First-principles data

HSE06 + Boltzmann transport with a constant mean free path run on CaCu9Cd2 in P4/mbm, at the r2SCAN equilibrium geometry (remark: the same calculation in r2SCAN missed its lab check) finished: apparent carrier concentration from the magnitude of the mean Hall coefficient at 295 K = 5.01 ×10²² cm⁻³, Hall mobility per nanometre of carrier mean free path (T = 295 K) = 1.14 cm²/Vs